LDA gives Al2AsSb [P4/nmm] (remark: doubtful) a density of states within about 0.2 eV of the Fermi energy of 0.388 states/eV per atom.
MACE-MPA-0+D3(BJ) (machine-learned potential) gives NiAs-type MgSe [P63/mmc] a mean atomic volume of 20.1 Å³/atom.
evGW0@r²SCAN gives ordered KNa0.5Li0.5Te [P-4m2] a theoretical VBM–CBM gap of 3.95 eV.
HSE06 predicts that ordered K0.5Li0.5CuBr2 [I222] (-1% uniaxial strain along [010]) has a unit-cell edge length a of 6.834 angstrom, a unit cell dimension b of 7.971 angstrom, a c-axis length of 8.612 angstrom, a volumetric mass density of 3.488 g/cc, a mean distance to the closest neighbouring atom of 2.469 angstrom and a distance from copper to the closest atom in its first coordination shell of 2.283 angstrom.
PBEsol predicts that Ta2O5 [Cmmm] (+0.8% biaxial strain in the (010) plane) (remark: doubtful: two programs disagree under PBEsol) has a lowest ω_opt(Γ) (< 0 if imaginary) of -104.0 cm-1.
HSE06 predicts that LiZn2AlO4 [I-42m] has a theoretical VBM–CBM gap of 4.32 eV.
r2SCAN gives Ga2AlSb3 [C222] a mean atomic volume of 29.1 Å³/atom.
r²SCAN+rVV10 predicts that ordered SrIrZn1.5Cd0.5 [Pm] has a mean atomic volume of 22.8 Å³/atom.
DSH predicts that AuAsCO [P21/m] (on the lattice of AgAsCO) has a theoretical VBM–CBM gap of 2.15 eV.
optB88-vdW predicts that BaHN [I4mm] (remark: without LO-TO splitting) has a maximum zone-center phonon frequency (no LO-TO splitting) of 3109 cm-1.
r²SCAN+D3(BJ) gives BSe [R-3m] (at 0.5 GPa) a lowest ω_opt(Γ) (< 0 if imaginary) of 133.2 cm-1.
r2SCAN predicts that BaCuSbSe3 [P21/m] has a conduction-band effective mass of 0.29 mₑ.
MS1 gives Ti4S7O [P1] (remark: doubtful: it includes the strain energy of another functional's geometry) an E_f of -1.40 eV atom⁻¹.
AM05+SOC gives NbW3 [P4/mmm] a density of states within about 0.2 eV of the Fermi energy of 0.395 states/eV per atom and a mean carrier speed at the Fermi energy of 7.507 10⁵ m/s.
r2SCAN gives SnGe7Si4 [P1] (-1.6% biaxial strain in the (001) plane) a unit-cell edge length a of 6.825 angstrom, a unit cell dimension b of 6.826 angstrom, a c-axis length of 6.962 angstrom, a volumetric mass density of 4.625 g/cc, a mean distance to the closest neighbouring atom of 2.390 angstrom and a distance from tin to the closest atom in its first coordination shell of 2.543 angstrom.
PET-OMat-S (machine-learned potential) predicts that Sc4FeRu3In4 [Imm2] has a transverse sound velocity vt of the polycrystalline aggregate of 2.555 km s⁻¹ and a Debye temperature derived from elastic moduli of 322.1 K.